First-principles data

a shorted capacitor of wurtzite Al0.67Sc0.33N (0001) between V(001) electrodes, 8 cation planes thick, ordered alloy with zigzag chains of the rarer cation, bcc V strained to fit the film, single domain by r2SCAN+rVV10 (remark: not checked against measurements; the electrode is strained by up to 5.4%; an interface reacted) => out-of-plane strain at the film centre with respect to bulk constrained to the same in-plane lattice -0.2 %
amorphous In-Ga-Zn oxide (In:Ga:Zn = 1:3:2), Ga atom (bonded to 5 O; 3.75 Å from the defect) at interstitial H (charge -1; as a hydroxyl; nearest metals Ga at 2.5 Å, Zn at 2.5 Å, Ga at 2.6 Å, In at 3.0 Å and Zn at 3.4 Å) by DFT (r2SCAN) (remark: such values missed their lab check; a learned potential made the glass; metals trap two of the electrons, and in HSE06 such forms are almost never as stable as charge +1) => ⁷¹Ga C_Q 15.7 MHz, quadrupolar asymmetry parameter ηQ 0.52
an O vacancy in amorphous In-Zn oxide (In:Zn = 5:1), mean over samples by HSE06 (relaxed in HSE06) + transition-state theory with r2SCAN prefactors (remark: a learned potential made the glass; not checked against measurements) => log10 of the defect diffusion coefficient in cm²/s for charge state +2 at 100 °C -17.1, log10 of the defect diffusion coefficient in cm²/s for charge state +2 at 200 °C -13.8, log10 of the defect diffusion coefficient in cm²/s for charge state +2 at 300 °C -11.6, log10 of the defect diffusion coefficient in cm²/s for charge state +2 at 400 °C -10.1
clean Si(111)-2×2 with adatoms, band of the rock of SiH3 bonded to Si (4 modes per cell) at the reacting site after the step Si2H6(g) → SiH3* + SiH3* (at an adatom and the nearest rest atom (bare Si and bare Si)), cell area 1.5 nm² by DFT (PBEsol) (remark: not checked against measurements; the product may have lower forms; rough, from few k-points) => integrated IR absorption intensity per cell, summed over both in-plane polarisations 31 km/mol
GaN, hydrogen at an interstitial site, charge 0, spin 1/2, about C3v symmetry, nucleus: Ga with 4 N at 1.94 to 1.96 Å, 3.8 Å from the atom with the most spin, mean of 3 alike by hybrid DFT (HSE06) (remark: this charge is never the stable one; rough, as it's sensitive to the k-mesh; the isotropic part lacks core polarization) => A_iso(⁶⁹Ga) 9.00 MHz, anisotropic part (A∥ − a_iso)/2 of the ⁶⁹Ga hyperfine interaction 1.03 MHz
regular Al-O bond near the interface of Al2O3 on As-terminated In0.5Ga0.5As(001), 1.0 Å into the amorphous Al2O3 from interface 1, the upper As-terminated (001) face of In0.5Ga0.5As against Al2O3, total charge 0, reaction: Al-O + H2O → Al-OH + H-O by RPBE (remark: one path at one site in one model; the bonds that change differ from those named; not checked against measurements) => TS energy referenced to the separated reactants, neutral site and gas-phase H2O 2.03 eV, energy of the final state with respect to the neutral site plus free H2O -0.43 eV
ZrF4(-111) in the β phase, reaction ZrCl3* + F* → Zr vacancy + ZrFCl3(g) at a top Zr atom (originally bonded to 6 F), 1.80 nm² surface cell by HSE06-D3(BJ)//r2SCAN+rVV10 (remark: not checked against measurements; a state may be metastable) => ΔE_des of the etch product 1.94 eV
the gas-phase oxidative addition Ir(C2H4)Cp + CH3OH → IrH(C2H4)(CH3O)Cp by transition-state theory with Eckart tunneling on r2SCAN-D4//ωB97X-D3(BJ) (remark: the same calculation in ωB97M-V missed its lab check on rates; overstated, as the saddle lies below the reactants; may be far slower at low pressure) => log10 of the high-pressure-limit rate constant (cm³ molecule⁻¹ s⁻¹) at 100 °C -11.2, log10 of the high-pressure-limit rate constant (cm³ molecule⁻¹ s⁻¹) at 200 °C -12.0, log10 of the high-pressure-limit rate constant (cm³ molecule⁻¹ s⁻¹) at 300 °C -12.4, log10 of the high-pressure-limit rate constant (cm³ molecule⁻¹ s⁻¹) at 400 °C -12.7